orthorhombic Cd1 Cs1 H4 Rb1 (space group No. 63) | r2SCAN | energy separation between the two highest valence bands 0.08 eV
triclinic C$_{7}$H$_{9}$Cl$_{3}$GaN (space group No. 2) | r2SCAN+rVV10 | energy separation between the two highest valence bands 0.02 eV
monoclinic C$_{4}$H$_{11}$NO$_{2}$ (space group No. 14) | r2SCAN+rVV10 | energy separation between the two highest valence bands 0.07 eV
triclinic C$_{27}$H$_{24}$FeN$_{2}$ (space group No. 1) | r2SCAN+rVV10 | energy separation between the two highest valence bands 0.00 eV